Calculated properties

Within r²SCAN with semicore states, an In atom (bonded to 6 O at 2.10 to 2.24 Å) in amorphous In-Ga-Zn oxide (In:Ga:Zn = 3:2:1) (defect-free, quenched sample 4) (remark: such values missed their lab check, which had only other elements; a learned potential made the glass) is found to have a QCC C_Q for In-115 of 181 MHz.

Within LAK on r²SCAN geometries, an In atom (bonded to 7 O; 3.64 Å from the defect) at an O vacancy holding one H (charge +1; as H on metal; the missing O was bonded to 3 In and 1 Zn; nearest metals In at 2.1 Å, In at 2.2 Å, In at 2.6 Å, Zn at 3.3 Å and In at 3.4 Å) in amorphous In-Zn-O with In:Zn = 5:1 (remark: such values missed their lab check, which had only other elements; a learned potential made the glass) is found to have a QCC C_Q for In-115 of 187 MHz.

Within r2SCAN, an In atom (bonded to 5 O; 3.64 Å from the defect) at interstitial H (charge +1; as a hydroxyl; nearest metals Zn at 2.4 Å, In at 2.6 Å, Zn at 2.8 Å, In at 2.9 Å and In at 2.9 Å) in amorphous In-Zn-O with In:Zn = 2:1 (remark: such values missed their lab check, which had only other elements; a learned potential made the glass) is found to have a QCC C_Q for In-115 of 343 MHz and an EFG asymmetry parameter η of 0.33.

Within r2SCAN, an In atom (with a share of the trapped electrons; neighbours O at 2.16, 2.17 and 2.22 Å; nearest metal In at 3.04 Å; 2.89 Å from the defect) at interstitial H (charge -1; as a hydroxyl; nearest metals Ga at 2.4 Å, Zn at 2.5 Å, In at 2.6 Å, In at 2.8 Å and In at 2.9 Å) in amorphous In-Ga-Zn oxide (In:Ga:Zn = 3:1:1) (remark: such values missed their lab check, which had only other elements; a learned potential made the glass; it may ionize in a larger cell; metals trap two of the electrons, and in HSE06 such forms are almost never as stable as charge +1; includes a lasting rearrangement of the glass) is found to have a QCC C_Q for In-115 of -153 MHz and an EFG asymmetry parameter η of 0.85.

An In atom (bonded to 6 O; to 5 O without the defect; 3.93 Å from the defect) at interstitial H (charge -1; as H on metal; nearest metals In at 1.8 Å, In at 2.0 Å, Ga at 2.7 Å, In at 3.5 Å and In at 3.6 Å) in amorphous In-Ga-O with In:Ga = 2:1 was studied in LAK on r²SCAN geometries (remark: such values missed their lab check, which had only other elements; a learned potential made the glass; usually not the lowest form at this charge; includes a lasting rearrangement of the glass), where its QCC C_Q for In-115 equals 92 MHz.

An In atom (bonded to 6 O at 2.09 to 2.45 Å) in amorphous In-Ga-Zn-O (In:Ga:Zn = 2:3:1) (defect-free, quenched sample 5) was studied in r²SCAN with semicore states (remark: such values missed their lab check, which had only other elements; a learned potential made the glass), where its QCC C_Q for In-115 equals 305 MHz.

Within r²SCAN with semicore states, an In atom (bonded to 5 O at 2.11 to 2.21 Å) in amorphous In-Ga-Zn-O (In:Ga:Zn = 10:1:1) (defect-free, quenched sample 7) (remark: such values missed their lab check, which had only other elements; a learned potential made the glass) is found to have a QCC C_Q for In-115 of 210 MHz.

Within LAK on r²SCAN geometries, an In atom (bonded to 6 O; 3.97 Å from the defect) at an O vacancy holding one H (charge +1; as H on metal; the missing O was bonded to 2 In and 1 Ga; nearest metals Ga at 1.7 Å, In at 2.4 Å, In at 2.6 Å, In at 3.3 Å and In at 3.6 Å) in amorphous In-Ga-Zn-O (In:Ga:Zn = 4:1:1) (remark: such values missed their lab check, which had only other elements; a learned potential made the glass) is found to have a QCC C_Q for In-115 of 279 MHz.